With HSE, we obtain for triclinic Sn2Te3 in P1, No. 1 (ε_biax = +1% in the (001) plane, all other strains zero) an average nearest-neighbor distance of 2.875 Å, a smallest first-neighbour distance of tin of 2.921 Å and a maximum distance from Sn to its first-shell neighbors of 3.836 Å.
Calculations on cubic SiC2N4 in Pn-3m, No. 224 (ε_biax = +3% in the (001) plane, all other strains zero) with HSE yield an average nearest-neighbor distance of 1.286 Å, a smallest first-neighbour distance of carbon of 1.214 Å and a maximum distance from C to its first-shell neighbors of 1.214 Å.
Calculations on VGe2 in P6222 (+2% biaxial strain in the (0001) plane, other dimensions held) with r²SCAN yield an average nearest-neighbor distance of 2.600 Å, a smallest first-neighbour distance of germanium of 2.599 Å and a maximum distance from Ge to its first-shell neighbors of 2.817 Å.
With r²SCAN, we obtain for tetragonal BiSc4S3 in I4/mmm, No. 139 (uniaxial [110] strain of +2%, laterally clamped) an average nearest-neighbor distance of 2.643 Å, a smallest first-neighbour distance of bismuth of 2.769 Å and a maximum distance from Bi to its first-shell neighbors of 2.909 Å.
With r²SCAN, we obtain for rhombohedral RbO3I in R3m, No. 160 (remark: doubtful) an average nearest-neighbor distance of 2.070 Å and a c-axis lattice parameter of 7.873 Å. Measurements on it find a = 6.413, c = 7.892 Å.
With r²SCAN, we obtain for tetragonal Y3Mg5 in I4/mmm, No. 139 (at the lattice parameters of Mg5Sc3) an average nearest-neighbor distance of 3.054 Å and an average Y-site bond length (first coordination sphere) of 3.276 Å.
With GGA-PBEsol, we obtain for monoclinic SnPb2CdS4 in C2/m, No. 12 (at the lattice parameters of MgPb2SnS4) an average nearest-neighbor distance of 2.776 Å and a mean bond length between the Cd site and its 6 nearest neighbours of 2.731 Å.
Calculations on Gd2BiO2 in I4/mmm (+4.5% shear strain between [001] and [100]) with GGA-PBEsol yield an average nearest-neighbor distance of 2.482 Å, a smallest first-neighbour distance of gadolinium of 2.239 Å and a maximum distance from Gd to its first-shell neighbors of 2.245 Å.
Calculations on PbPd6Bi in P4/mmm (on the lattice of TiPd6Bi) with r²SCAN yield an average nearest-neighbor distance of 2.827 Å and a mean bond length between the Pb site and its 12 nearest neighbours of 2.827 Å.
With r2SCAN+D3(BJ), we obtain for trigonal Ta2PtS2Se4 in P3m1, No. 156 (at the lattice parameters of HfTa2S2Se4) an average nearest-neighbor distance of 2.538 Å and a mean bond length between the Pt site and its 6 nearest neighbours of 2.434 Å.
With r²SCAN, we obtain for tetragonal AlAgSiO4 in I-4, No. 82 (at the lattice parameters of AgAlGeO4) an average nearest-neighbor distance of 1.767 Å and a mean bond length between the Si site and its 4 nearest neighbours of 1.633 Å.
Calculations on tetragonal RhTi2 in I4/mmm, No. 139 (uniaxial [001] strain of +3%, laterally clamped) with r²SCAN yield an average nearest-neighbor distance of 2.700 Å, a smallest first-neighbour distance of rhodium of 2.700 Å and a maximum distance from Rh to its first-shell neighbors of 2.700 Å.